compound & case & functional & remark & result \\
\hline
the second intermediate in the aqueous cleavage of the Y-O bond of YCl2(H2O)-OY(OH)2(H2O) (a cluster model of Y2O3) by HCl & 3 further explicit waters, etchant at 1 mol/L, its parts already together, a path on which the metal first binds the new group; at this point: with the bond whole and a new group other than water on the metal & ωB97M-V/SMD//B3LYP-D4 & - & Wiberg bond index of the Y–O bond to the leaving group 0.23; intrinsic atomic orbital partial charge on the central yttrium atom 1.13 e; IAO charge q(O) of the leaving atom -0.67 e \\
TS3 for Y–O bond cleavage in Y(OH)$_{2}$(H$_{2}$O)-OY(OH)$_{2}$(H$_{2}$O) (Y$_{2}$O$_{3}$ cluster model) by aqueous HF$_{2}$⁻ & 3 further explicit waters, etchant at 1 mol/L, a path on which the metal first binds the new group; at this point: Y-O breaks & ωB97M-V/SMD//B3LYP-D4 & - & Wiberg bond index of the Y–O bond to the leaving group 0.08; intrinsic atomic orbital partial charge on the central yttrium atom 1.51 e; IAO charge q(O) of the leaving atom -0.88 e \\
fourth transition state in the aqueous cleavage of the Y-O bond of Y(OH)2(H2O)-OSi(OH)3 (a cluster model of a silicate of Y) by HF2⁻ & 3 further explicit waters, etchant at 1 mol/L, a path on which the metal first binds the new group; at this point: Y-O breaks & ωB97M-V/SMD//B3LYP-D4 & - & Wiberg bond index of the Y–O bond to the leaving group 0.05; intrinsic atomic orbital partial charge on the central yttrium atom 1.57 e; IAO charge q(O) of the leaving atom -0.94 e \\
first reaction intermediate formed when the HF$_{2}$⁻ ion cleaves the Y-O bond of YF$_{2}$(H$_{2}$O)-OY(OH)$_{2}$(H$_{2}$O) (a model cluster for Y$_{2}$O$_{3}$) in aqueous solution & 3 further explicit waters, etchant at 1 mol/L, a path on which the metal first binds the new group; at this point: with the bond whole and a new group other than water on the metal & ωB97M-V/SMD//B3LYP-D4 & - & Wiberg bond index of the Y–O bond to the leaving group 0.41; intrinsic atomic orbital partial charge on the central yttrium atom 1.46 e; IAO charge q(O) of the leaving atom -0.85 e \\
TS3 for Y–O bond cleavage in YCl$_{2}$(H$_{2}$O)-OY(OH)$_{2}$(H$_{2}$O) (Y$_{2}$O$_{3}$ cluster model) by aqueous HF$_{2}$⁻ & 3 further explicit waters, etchant at 1 mol/L, a path on which the metal first binds the new group; at this point: 2 H transfers & ωB97M-V/SMD//B3LYP-D4 & - & Wiberg bond index of the Y–O bond to the leaving group 0.27; intrinsic atomic orbital partial charge on the central yttrium atom 1.24 e; IAO charge q(O) of the leaving atom -0.75 e \\
second intermediate in the aqueous cleavage of the Y-O bond of Y(OH)2(H2O)-OSi(OH)3 (a cluster model of a silicate of Y) by H3PO4 & 3 further explicit waters, etchant at 1 mol/L, a path on which the metal first binds the new group; at this point: with the bond whole and a new group other than water on the metal & ωB97M-V/SMD//B3LYP-D4 & - & Wiberg bond index of the Y–O bond to the leaving group 0.29; intrinsic atomic orbital partial charge on the central yttrium atom 1.46 e; IAO charge q(O) of the leaving atom -0.85 e \\
first TS of Y-O cleavage (Y$_{2}$O$_{3}$ cluster model YCl$_{2}$(H$_{2}$O)-OY(OH)$_{2}$(H$_{2}$O), etching species F⁻, aqueous) & 3 further explicit waters, etchant at 1 mol/L, a path on which the metal first binds the new group; at this point: Y-F forms & ωB97M-V/SMD//B3LYP-D4 & - & Wiberg bond index of the Y–O bond to the leaving group 0.45; intrinsic atomic orbital partial charge on the central yttrium atom 1.19 e; IAO charge q(O) of the leaving atom -0.84 e; Y-F Wiberg bond order (forming bond) 0.13 \\
second intermediate in the aqueous cleavage of the Y-O bond of Y(OH)2(H2O)-OY(OH)2(H2O) (a cluster model of Y2O3) by HF with H3O⁺ & 3 further explicit waters, etchant at 1 mol/L, its parts already together, a path on which the metal first binds the new group; at this point: with the bond whole and a new group other than water on the metal & ωB97M-V/SMD//B3LYP-D4 & - & Wiberg bond index of the Y–O bond to the leaving group 0.21; intrinsic atomic orbital partial charge on the central yttrium atom 1.53 e; IAO charge q(O) of the leaving atom -0.68 e; new-bond Y–F Wiberg index 0.66 \\
first TS of Y-O cleavage (Y$_{2}$O$_{3}$ cluster model Y(OH)F(H$_{2}$O)-OY(OH)$_{2}$(H$_{2}$O), etching species F⁻, aqueous) & 3 further explicit waters, etchant at 1 mol/L, a path on which the metal first binds the new group; at this point: Y-F forms & ωB97M-V/SMD//B3LYP-D4 & - & Wiberg bond index of the Y–O bond to the leaving group 0.51; intrinsic atomic orbital partial charge on the central yttrium atom 1.54 e; IAO charge q(O) of the leaving atom -0.85 e; Y-F Wiberg bond order (forming bond) 0.07 \\
second intermediate of Y-O bond breaking in the aqueous etching of Y$_{2}$O$_{3}$ by H$_{3}$PO$_{4}$ (modeled with the Y(OH)F(H$_{2}$O)-OY(OH)$_{2}$(H$_{2}$O) cluster) & 3 further explicit waters, etchant at 1 mol/L, a path on which the metal first binds the new group; at this point: with the bond whole and a new group other than water on the metal & ωB97M-V/SMD//B3LYP-D4 & - & Wiberg bond index of the Y–O bond to the leaving group 0.50; intrinsic atomic orbital partial charge on the central yttrium atom 1.51 e; IAO charge q(O) of the leaving atom -0.83 e \\
third transition state in the aqueous cleavage of the Y-O bond of Y(OH)2(H2O)-OSi(OH)3 (a cluster model of a silicate of Y) by F⁻ & 3 further explicit waters, etchant at 1 mol/L, a path on which the metal first binds the new group; at this point: Y-O breaks & ωB97M-V/SMD//B3LYP-D4 & the vibrations don't confirm a saddle & Wiberg bond index of the Y–O bond to the leaving group 0.11; intrinsic atomic orbital partial charge on the central yttrium atom 1.49 e; IAO charge q(O) of the leaving atom -0.92 e \\
the intermediate in the aqueous cleavage of the Y-O bond of Y(OH)F(H2O)-OY(OH)2(H2O) (a cluster model of Y2O3) by F⁻ & 3 further explicit waters, etchant at 1 mol/L, a path on which the metal first binds the new group; at this point: with the bond whole and a new group other than water on the metal & ωB97M-V/SMD//B3LYP-D4 & - & Wiberg bond index of the Y–O bond to the leaving group 0.40; intrinsic atomic orbital partial charge on the central yttrium atom 1.42 e; IAO charge q(O) of the leaving atom -0.86 e \\
TS3 for Y–O bond cleavage in YF$_{2}$(H$_{2}$O)-OY(OH)$_{2}$(H$_{2}$O) (Y$_{2}$O$_{3}$ cluster model) by aqueous HF$_{2}$⁻ & 3 further explicit waters, etchant at 1 mol/L, a path on which the metal first binds the new group; at this point: Y-O breaks & ωB97M-V/SMD//B3LYP-D4 & - & Wiberg bond index of the Y–O bond to the leaving group 0.08; intrinsic atomic orbital partial charge on the central yttrium atom 1.55 e; IAO charge q(O) of the leaving atom -0.85 e \\
third transition state in the aqueous cleavage of the Y-O bond of Y(OH)2(H2O)-OSi(OH)3 (a cluster model of a silicate of Y) by HF & 3 further explicit waters, etchant at 1 mol/L, a path on which the metal first binds the new group; at this point: Y-O breaks & ωB97M-V/SMD//B3LYP-D4 & - & Wiberg bond index of the Y–O bond to the leaving group 0.09; intrinsic atomic orbital partial charge on the central yttrium atom 1.57 e; IAO charge q(O) of the leaving atom -0.93 e \\
first intermediate of Y–O bond scission in YF$_{2}$(H$_{2}$O)-OY(OH)$_{2}$(H$_{2}$O) (Y$_{2}$O$_{3}$ cluster model) by HF in water & 3 further explicit waters, etchant at 1 mol/L, a path on which the metal first binds the new group; at this point: with the bond whole and a new group other than water on the metal & ωB97M-V/SMD//B3LYP-D4 & - & Wiberg bond index of the Y–O bond to the leaving group 0.47; intrinsic atomic orbital partial charge on the central yttrium atom 1.58 e; IAO charge q(O) of the leaving atom -0.84 e \\
second activated complex formed when an aqueous HF$_{2}$⁻ ion cleaves the yttrium–oxygen bond of the Y$_{2}$O$_{3}$ model compound Y(OH)$_{2}$(H$_{2}$O)-OY(OH)$_{2}$(H$_{2}$O) & 3 further explicit waters, etchant at 1 mol/L, a path on which the metal first binds the new group; at this point: Y-F forms & ωB97M-V/SMD//B3LYP-D4 & - & Wiberg bond index of the Y–O bond to the leaving group 0.42; intrinsic atomic orbital partial charge on the central yttrium atom 1.54 e; IAO charge q(O) of the leaving atom -0.86 e; Y-F Wiberg bond order (forming bond) 0.10 \\
TS1 for Y–O cleavage by HCl in the Y$_{2}$O$_{3}$ cluster model YF$_{2}$(H$_{2}$O)-OY(OH)$_{2}$(H$_{2}$O) in aqueous solution & 3 further explicit waters, etchant at 1 mol/L, its parts already together, a path on which the metal first binds the new group; at this point: Y-Cl forms & ωB97M-V/SMD//B3LYP-D4 & - & Wiberg bond index of the Y–O bond to the leaving group 0.42; intrinsic atomic orbital partial charge on the central yttrium atom 1.47 e; IAO charge q(O) of the leaving atom -0.84 e; Y-Cl Wiberg bond order (forming bond) 0.18 \\
third intermediate in the aqueous cleavage of the Y-O bond of YCl2(H2O)-OY(OH)2(H2O) (a cluster model of Y2O3) by H2O2 (keeping its O-O bond) & 3 further explicit waters, etchant at 1 mol/L, a path on which the metal first binds the new group; at this point: with the bond whole and a new group other than water on the metal & ωB97M-V/SMD//B3LYP-D4 & - & Wiberg bond index of the Y–O bond to the leaving group 0.22; intrinsic atomic orbital partial charge on the central yttrium atom 1.20 e; IAO charge q(O) of the leaving atom -0.66 e \\